We ran GW (G0W0@PBE) on the (010) surface of Li2BrI (Cm) (4.3 Å film) (remark: doubtful) and found that its calculated Eg^dir is 8.012 eV.
We ran r2SCAN+D3(BJ) on a neutral O vacancy (site 5 of 6) in a sheet of HBiSe2O6 (30-atom cell, from the pure elements) and found that its defect formation energy is 2.32 eV.
When a (110)-cut slab of Fe4Ge (about 9 Å thick, with Co for the outermost Fe) is calculated with HSE, the magnetic moment per atom is 2.10 μ_B/atom.
When the (010) surface of HgZnS2 (Pmn21) (8.0 Å film) is calculated with HSE, the ionisation energy is 6.32 eV.
When Zr substituting for Ti (12-fold site) in Ti2As (P31m) (1 in 18) is calculated with OFR2, the DOS near EF (about ±0.4 eV) is 0.926 states/eV per atom.
When Na substituting for Sn in Sr2SnO4 (P42/ncm) (1 in 4) is calculated with AM05 (remark: doubtful: it includes the strain energy of another functional's geometry), the energy of substitution is 7.00 eV.
We ran r2SCAN+D3(BJ)+SOC on an atomically thin sheet of ordered Hf0.5Zr0.5S2 (C2/c, monoclinic) (2 layers) and found that its ionisation energy is 6.65 eV.
When substitutional Ni on the Ti site in γ′-TiCo3 (1 in 8) is calculated with r²SCAN (remark: doubtful), the a is 3.578 Å, the mean dopant–neighbour distance over the 12 closest atoms is 2.465 Å and the volumetric strain based on volume per atom is -0.721 %.